Simulation summary

interstitial Ga near the interface of amorphous Al2O3 on amorphous InGa3Zn2O8, 5.2 Å into the amorphous Al2O3 from interface 2, bonded to 4 O at charge +3, bonded to 1 O at charge +1 by HSE06 (remark: one site in one model; this method missed its lab check) => isotropic HFCC (69Ga) of the atom with the largest spin population, charge state +2 5953.6 MHz
V_N–F pair near the SiO2/Al0.25Ga0.75N heterointerface on the polar faces, cation-polar (0001) Al0.25Ga0.75N/SiO2 interface #1, site 1.3 Å into Al0.25Ga0.75N by HSE06 (remark: one site in one model; this method missed its lab check) => isotropic HFCC (69Ga) of the atom with the largest spin population, charge state +1 5194.1 MHz